Computed values

According to r2SCAN meta-GGA, Y2Ru2Ge2C in C2/m, no. 12 has a number of electrons in occupied 4p states per Ge atom of 2.9, a band center ε_4p − E_F of occupied Ge states of -3.38 eV, a number of electrons in occupied 2p states per C atom of 3.0 and a band center ε_2p − E_F of occupied C states of -4.61 eV.